| compound | space group | system | theory | remark | result |
|---|---|---|---|---|---|
| gas-phase reaction SnH2(C2H4) → SnH2 + C2H4 | - | - | a collision-limit estimate on ωB97M(2)//PBE0-D3(BJ) | not checked against measurements | common logarithm of an upper bound on the high-pressure-limit rate constant in s⁻¹ at 200 °C 10.9; common logarithm of an upper bound on the high-pressure-limit rate constant in s⁻¹ at 300 °C 11.9; common logarithm of an upper bound on the high-pressure-limit rate constant in s⁻¹ at 400 °C 12.6 |
| fluorinated β-Ga2O3(010), with 2.9 terminal F and 8.7 bridging F per nm² | - | surface O atom (bonded to 4 Ga; 2.9 Å below the surface's top heavy atom; one of 4 alike) | HSE06 ΔSCF on r²SCAN+rVV10 geometries | its lab check passed, but had no case like this; the surface is metastable, as it has a lower form | E_B(O 1s) (E_vac = 0, calibrated to one experimental line) 538.19 eV; oxygen 1s core-electron binding energy shift (ΔCEBE) from the same level in the substrate 0.28 eV |
| Σ5 (210)[001] symmetric tilt grain boundary in fcc Cu | - | 30-site bicrystal supercell, smallest width 3.6 Å, 12 Å between boundaries, stretched along the boundary normal at 0 K with lateral dimensions fixed, 520 eV energy cutoff | r²SCAN | - | mean lateral stress (at the highest normal stress, tension positive) 13.4 GPa; shear stress on the boundary plane (at the highest normal stress) 0.0 GPa |
| WC | P-6m2 | self-supporting film (orientation (0001), thickness 0.43 nm), 3-atomic-layer slab with two W-terminated surfaces | RPBE on rescaled r²SCAN geometries | - | g(E_F), electronic density of states per atom at the Fermi level 0.245 states/(eV atom) |
| substrate-free alpha-Al2O3 film (R-3c corundum) with (01-12) orientation and 7 layers of cations | - | hkl relative to a 4.8 Å × 4.8 Å × 13.0 Å cell, unpassivated | one-shot HSE06 on r²SCAN+rVV10 orbitals and geometries | not checked against measurements; the k-mesh can miss a band edge | E_vac − E_CBM(bulk) at the surface with the higher vacuum level 1.87 eV; electron affinity (EA) based on the bulk conduction band edge, on the side where the vacuum level is lower -0.01 eV |
| a regular Si-Si bond with added H near the interface of nitrided SiO2 on Si(001) | - | 1.2 Å into the Si from interface 1 | HISS | one site in one model; a metastable level in HSE06; the defect moves or rebonds away from this site; the same calculation in HSE06 missed its lab check | E_t − E_v (+1/0), Si 1.00 eV; E_t − E_v (0/-1), Si 1.18 eV |
| chromium at the coincidence-lattice interface of copper (111) with the oxygen-terminated (0001) face of α-phase Al2O3 | - | solute at the most open of the Cu sites, 0.72 nm² of interface per solute, matching 13:4 surface unit cells, rotated 13.9°, Al2O3 at -4.2% and -4.2% strain | r²SCAN | not checked against measurements; an idealized interface, with no sites tried inside the Al2O3; a lower, rearranged form isn't counted; the host has moments that may be an artifact | segregation energy relative to a substitutional site in bulk Cu (negative = favorable segregation) -0.05 eV |
| CH2 + O → CH + OH reaction with all species adsorbed on Ru(10-11) | - | - | rev-vdW-DF2 | this method missed its lab check | activation energy E_a (reference: reactants adsorbed separately) 1.05 eV |